Computed values

Crystal  System  Theory  Remark  O 1s BE shift (initial state only) vs. mean O BE of the defect-free film [eV]  O 1s BE shift (initial state only, same atom, defective minus pristine) [eV]
amorphous In-Ga-Zn oxide (In:Ga:Zn = 2:3:1)  O atom (bonded to 1 In and 2 Ga; 3.27 Å from the defect) at an O vacancy (charge 0; the missing O was bonded to 2 Ga and 1 Zn; nearest metals Ga at 0.9 Å, Ga at 2.0 Å, Zn at 2.2 Å, Zn at 2.9 Å and Ga at 3.2 Å)  r²SCAN  not checked against measurements; a learned potential made the glass; includes a lasting rearrangement of the glass; with the core hole its sign may differ  0.23  0.03
In-Ga-Zn oxide (amorphous, 10:1:1 metal atomic ratio)  O atom (bonded to 4 In; 3.79 Å from the defect) at interstitial H (charge -1; as a hydroxyl; nearest metals Ga at 2.7 Å, Zn at 2.7 Å, In at 2.8 Å, In at 3.0 Å and In at 3.2 Å)  r²SCAN  not checked against measurements; a learned potential made the glass; it may ionize in a larger cell; metals trap two of the electrons, and in HSE06 such forms are almost never as stable as charge +1; includes a lasting rearrangement of the glass; without the cell's charged background, about 0.2 eV higher per unit of positive charge; with the core hole its sign may differ  0.17  0.39
amorphous InZnO_x (In/Zn = 5/1)  O atom (bonded to 3 In; 2.52 Å from the defect) at interstitial H (charge -1; as H on metal; nearest metals In at 1.7 Å, In at 1.8 Å, In at 2.7 Å, Zn at 3.4 Å and Zn at 3.6 Å)  r²SCAN  not checked against measurements; a learned potential made the glass; usually not the lowest form at this charge; without the cell's charged background, about 0.2 eV higher per unit of positive charge; with the core hole its sign may differ  -0.09  0.04
In-Ga-Zn oxide (amorphous, 5:1:3 metal atomic ratio)  O atom (bonded to 2 In and 1 Zn; 2.95 Å from the defect) at an O vacancy (charge +2; the missing O was bonded to 1 In and 3 Zn; nearest metals Zn at 2.2 Å, In at 2.2 Å, Zn at 2.3 Å, Zn at 2.3 Å and In at 2.8 Å)  r²SCAN  not checked against measurements; a learned potential made the glass; without the cell's charged background, about 0.2 eV higher per unit of positive charge; with the core hole its sign may differ  0.05  0.43
amorphous InGaO_x (In/Ga = 2/1)  O atom (bonded to 1 In and 2 Ga; 3.83 Å from the defect) at an O vacancy (charge +2; the missing O was bonded to 3 In; nearest metals In at 1.8 Å, In at 2.1 Å, In at 2.5 Å, In at 3.3 Å and Ga at 3.3 Å)  r²SCAN  not checked against measurements; a learned potential made the glass; includes a lasting rearrangement of the glass; without the cell's charged background, about 0.2 eV higher per unit of positive charge; with the core hole its sign may differ  -0.26  -0.13
amorphous InZnO_x (In/Zn = 2/1)  O atom (bonded to 3 In; 3.41 Å from the defect) at interstitial H (charge -1; as H on metal; nearest metals In at 1.8 Å, In at 1.9 Å, In at 3.0 Å, In at 3.4 Å and Zn at 3.7 Å)  r²SCAN  not checked against measurements; a learned potential made the glass; usually not the lowest form at this charge; includes a lasting rearrangement of the glass; without the cell's charged background, about 0.2 eV higher per unit of positive charge; with the core hole its sign may differ  0.03  0.29
In-Ga-Zn oxide (amorphous, 2:1:2 metal atomic ratio)  O atom (bonded to 1 In, 1 Ga and 2 Zn; 2.85 Å from the defect) at an O vacancy with one H 3.5 Å away (charge -1; as H on metal; the missing O was bonded to 2 In and 1 Zn; the metals nearest to the vacant site are In at 1.6 Å, Zn at 1.7 Å, Zn at 1.8 Å, In at 3.6 Å and Zn at 4.0 Å)  r²SCAN  not checked against measurements; a learned potential made the glass; metals trap two of the electrons, and in HSE06 such forms are almost never as stable as charge +1; without the cell's charged background, about 0.2 eV higher per unit of positive charge; with the core hole its sign may differ  0.31  -0.10
In-Ga-Zn oxide (amorphous, 1:3:6 metal atomic ratio)  O atom (bonded to 2 Ga and 1 Zn; 3.23 Å from the defect) at an O vacancy (charge 0; the missing O was bonded to 1 Ga and 3 Zn; nearest metals Zn at 1.5 Å, Ga at 2.2 Å, Zn at 2.4 Å, Zn at 2.6 Å and Ga at 3.1 Å)  r²SCAN  not checked against measurements; a learned potential made the glass; it may ionize in a larger cell; with the core hole its sign may differ  -0.02  0.12